Calculated properties

## monoclinic hafnium(IV) oxide (space group P2_1/c), Sc–H defect pair (Sc_Hf–H_i), charge +1, spin 1/2, about C1 symmetry, nucleus: Sc with 7 O at 2.10 to 2.27 Å and 1 H at 2.27 Å, part of the defect, 2.27 Å from the atom with the most spin
DFT-HSE06 results
Voronoi spin population of the atom: -0.010 electrons
site-projected net spin of s character (PAW sphere): -0.001 electrons
site-projected net spin of p character (PAW sphere): -0.002 electrons
d-orbital spin population in the atom's PAW sphere: -0.010 electrons